Simulation summary

amorphous Si65Al35 oxynitride with 22% N
functional: r2SCAN+rVV10
remark: a learned potential made the glass; this method failed its lab check; its conductivities tend to be low
κAF at 100 K: 0.473 W/(m·K)
κAF at 150 K: 0.712 W/(m·K)
κAF at 200 K: 0.888 W/(m·K)
κAF at 250 K: 1.02 W/(m·K)
κAF at 400 K: 1.24 W/(m·K)
κAF at 500 K: 1.32 W/(m·K)

Ge17Si41Te42 glass (at.%)
functional: r2SCAN+rVV10
remark: a learned potential made the glass; this method failed its lab check; its conductivities tend to be low
κAF at 600 K: 0.165 W/(m·K)

amorphous In59Al33Si8 oxide
functional: r2SCAN+rVV10
remark: a learned potential made the glass; this method failed its lab check; its conductivities tend to be low
κAF at 100 K: 0.394 W/(m·K)
κAF at 150 K: 0.537 W/(m·K)
κAF at 200 K: 0.640 W/(m·K)
κAF at 250 K: 0.713 W/(m·K)
κAF at 400 K: 0.829 W/(m·K)
κAF at 500 K: 0.866 W/(m·K)

B29N25H23Si23 glass (1.845 g/cc)
functional: r2SCAN+rVV10
remark: a learned potential made the glass; this method failed its lab check; its conductivities tend to be low
κAF at 600 K: 0.889 W/(m·K)

Si79H21 glass (2.302 g/cc)
functional: r2SCAN+rVV10
remark: a learned potential made the glass; this method failed its lab check; its conductivities tend to be low
κAF at 600 K: 0.697 W/(m·K)

amorphous Al50Nb35Ti15 oxide
functional: r2SCAN+rVV10
remark: a learned potential made the glass; this method failed its lab check; its conductivities tend to be low
κAF at 600 K: 1.27 W/(m·K)

Ge28As29Se43 glass (at.%)
functional: r2SCAN+rVV10
remark: a learned potential made the glass; this method failed its lab check; its conductivities tend to be low
κAF at 600 K: 0.172 W/(m·K)

amorphous Hf39Zr36La25 oxide
functional: r2SCAN+rVV10
remark: a learned potential made the glass; this method failed its lab check; its conductivities tend to be low
κAF at 600 K: 0.976 W/(m·K)

amorphous Bi68Nb20Ti12 oxide
functional: r2SCAN+rVV10
remark: a learned potential made the glass; this method failed its lab check; its conductivities tend to be low
κAF at 600 K: 0.665 W/(m·K)

amorphous Hf60Al16Zr16Si8 oxide
functional: r2SCAN+rVV10
remark: a learned potential made the glass; this method failed its lab check; its conductivities tend to be low
κAF at 100 K: 0.387 W/(m·K)
κAF at 150 K: 0.550 W/(m·K)
κAF at 200 K: 0.678 W/(m·K)
κAF at 250 K: 0.773 W/(m·K)
κAF at 400 K: 0.930 W/(m·K)
κAF at 500 K: 0.979 W/(m·K)

(SiO2)0.87(Al2O3)0.073(La2O3)0.056 glass
functional: r2SCAN+rVV10
remark: a learned potential made the glass; the cells have voids; this method failed its lab check; its conductivities tend to be low
κAF at 600 K: 0.992 W/(m·K)

Al0.39Si0.31Hf0.21Zr0.09O0.722N0.722 glass
functional: r2SCAN+rVV10
remark: a learned potential made the glass; this method failed its lab check; its conductivities tend to be low
κAF at 600 K: 1.13 W/(m·K)

Si54B34C12 glass (at.%, 2.315 g/cc)
functional: r2SCAN+rVV10
remark: a learned potential made the glass; this method failed its lab check; its conductivities tend to be low
κAF at 600 K: 0.900 W/(m·K)

amorphous Ge47Se30Te23
functional: r2SCAN+rVV10
remark: a learned potential made the glass; this method failed its lab check; its conductivities tend to be low
κAF at 100 K: 0.163 W/(m·K)
κAF at 150 K: 0.173 W/(m·K)
κAF at 200 K: 0.177 W/(m·K)
κAF at 250 K: 0.179 W/(m·K)
κAF at 400 K: 0.181 W/(m·K)
κAF at 500 K: 0.182 W/(m·K)

Si90N10 glass (2.432 g/cc)
functional: r2SCAN+rVV10
remark: a learned potential made the glass; this method failed its lab check; its conductivities tend to be low
κAF at 100 K: 0.444 W/(m·K)
κAF at 150 K: 0.591 W/(m·K)
κAF at 200 K: 0.675 W/(m·K)
κAF at 250 K: 0.725 W/(m·K)
κAF at 400 K: 0.792 W/(m·K)
κAF at 500 K: 0.809 W/(m·K)

(Ta2O5)0.6(Nb2O5)0.23(La2O3)0.17 glass
functional: r2SCAN+rVV10
remark: a learned potential made the glass; this method failed its lab check; its conductivities tend to be low
κAF at 600 K: 0.767 W/(m·K)

amorphous Sn15Te85
functional: r2SCAN+rVV10
remark: a learned potential made the glass; this method failed its lab check; its conductivities tend to be low
κAF at 100 K: 0.153 W/(m·K)
κAF at 150 K: 0.158 W/(m·K)
κAF at 200 K: 0.160 W/(m·K)
κAF at 250 K: 0.161 W/(m·K)
κAF at 400 K: 0.162 W/(m·K)
κAF at 500 K: 0.163 W/(m·K)

Si0.9Y0.1O0.549N0.934 glass
functional: r2SCAN+rVV10
remark: a learned potential made the glass; this method failed its lab check; its conductivities tend to be low
κAF at 100 K: 0.410 W/(m·K)
κAF at 150 K: 0.638 W/(m·K)
κAF at 200 K: 0.811 W/(m·K)
κAF at 250 K: 0.942 W/(m·K)
κAF at 400 K: 1.18 W/(m·K)
κAF at 500 K: 1.26 W/(m·K)

(SnO2)0.66(ZnO)0.34 glass
functional: r2SCAN+rVV10
remark: a learned potential made the glass; this method failed its lab check; its conductivities tend to be low
κAF at 100 K: 0.451 W/(m·K)
κAF at 150 K: 0.599 W/(m·K)
κAF at 200 K: 0.702 W/(m·K)
κAF at 250 K: 0.773 W/(m·K)
κAF at 400 K: 0.884 W/(m·K)
κAF at 500 K: 0.917 W/(m·K)

(HfO2)0.58(GeO2)0.3(SiO2)0.12 glass
functional: r2SCAN+rVV10
remark: a learned potential made the glass; this method failed its lab check; its conductivities tend to be low
κAF at 100 K: 0.344 W/(m·K)
κAF at 150 K: 0.458 W/(m·K)
κAF at 200 K: 0.542 W/(m·K)
κAF at 250 K: 0.603 W/(m·K)
κAF at 400 K: 0.708 W/(m·K)
κAF at 500 K: 0.742 W/(m·K)

amorphous Si46B30P24 oxide
functional: r2SCAN+rVV10
remark: a learned potential made the glass; this method failed its lab check; its conductivities tend to be low
κAF at 600 K: 0.927 W/(m·K)

amorphous Al65Ca19B16 oxynitride with 5% N
functional: r2SCAN+rVV10
remark: a learned potential made the glass; this method failed its lab check; its conductivities tend to be low
κAF at 600 K: 1.30 W/(m·K)

amorphous Si83N17 at 2.543 g/cm³
functional: r2SCAN+rVV10
remark: a learned potential made the glass; this method failed its lab check; its conductivities tend to be low
κAF at 100 K: 0.439 W/(m·K)
κAF at 150 K: 0.598 W/(m·K)
κAF at 200 K: 0.692 W/(m·K)
κAF at 250 K: 0.750 W/(m·K)
κAF at 400 K: 0.828 W/(m·K)
κAF at 500 K: 0.849 W/(m·K)

amorphous Al67Si27Zr6 oxide
functional: r2SCAN+rVV10
remark: a learned potential made the glass; this method failed its lab check; its conductivities tend to be low
κAF at 600 K: 1.45 W/(m·K)

(SnO2)0.883(Al2O3)0.117 glass
functional: r2SCAN+rVV10
remark: a learned potential made the glass; this method failed its lab check; its conductivities tend to be low
κAF at 600 K: 0.954 W/(m·K)

Hf0.87Si0.13O1.195N0.537 glass
functional: r2SCAN+rVV10
remark: a learned potential made the glass; this method failed its lab check; its conductivities tend to be low
κAF at 600 K: 0.942 W/(m·K)

Sn10Ge50Sb10Te30 glass (at.%)
functional: r2SCAN+rVV10
remark: a learned potential made the glass; this method failed its lab check; its conductivities tend to be low
κAF at 100 K: 0.179 W/(m·K)
κAF at 150 K: 0.189 W/(m·K)
κAF at 200 K: 0.194 W/(m·K)
κAF at 250 K: 0.196 W/(m·K)
κAF at 400 K: 0.198 W/(m·K)
κAF at 500 K: 0.199 W/(m·K)

amorphous Ge19Te81
functional: r2SCAN+rVV10
remark: a learned potential made the glass; this method failed its lab check; its conductivities tend to be low
κAF at 100 K: 0.125 W/(m·K)
κAF at 150 K: 0.128 W/(m·K)
κAF at 200 K: 0.130 W/(m·K)
κAF at 250 K: 0.130 W/(m·K)
κAF at 400 K: 0.131 W/(m·K)
κAF at 500 K: 0.131 W/(m·K)

Si0.75Zr0.25O0.58N0.947 glass
functional: r2SCAN+rVV10
remark: a learned potential made the glass; this method failed its lab check; its conductivities tend to be low
κAF at 100 K: 0.405 W/(m·K)
κAF at 150 K: 0.607 W/(m·K)
κAF at 200 K: 0.761 W/(m·K)
κAF at 250 K: 0.878 W/(m·K)
κAF at 400 K: 1.09 W/(m·K)
κAF at 500 K: 1.16 W/(m·K)

Ge18Te82 glass (at.%)
functional: r2SCAN+rVV10
remark: a learned potential made the glass; this method failed its lab check; its conductivities tend to be low
κAF at 600 K: 0.127 W/(m·K)

(La2O3)0.667(TiO2)0.333 glass
functional: r2SCAN+rVV10
remark: a learned potential made the glass; this method failed its lab check; its conductivities tend to be low
κAF at 600 K: 0.832 W/(m·K)

amorphous Sb35Se65
functional: r2SCAN+rVV10
remark: a learned potential made the glass; this method failed its lab check; its conductivities tend to be low
κAF at 600 K: 0.170 W/(m·K)